First-principles data

formula, case, theory, remark, principal ²⁷Al hyperfine value (smallest in size) [MHz], principal ²⁷Al hyperfine value (middle in size) [MHz], principal ²⁷Al hyperfine value (largest in size) [MHz]
wurtzite aluminium nitride, "defect pair of a Ti-for-Al substitution and the H interstitial (Ti_{Al}–H_{i}), charge -2, spin 1, about Cs symmetry, nucleus: Al with 4 N at 1.82 to 1.91 Å, 3.07 Å from the atom with the most spin, mean of 2 alike", HSE, the isotropic part lacks core polarization, 9.84, 10.6, 12.0